When Ni migration by the interstitial mechanism in Sc2O3 (bixbyite, charge 0) is calculated with HSE06 hybrid DFT (remark: this method missed its lab check), the E$_{mig}$ for diffusion in three dimensions is 0.81 eV.